First-principles data

Crystal & Space group & Functional & Bulk modulus B$_{0}$ [GPa] \\
\hline
Rb$_{2}$NiBr$_{4}$Cl$_{2}$ & I4/mmm, No. 139 & PBEsol & 14 \\
Fe$_{5}$Co$_{3}$Pd$_{2}$ & C2/m, No. 12 & MACE-MPA-0 (machine-learned potential) & 169 \\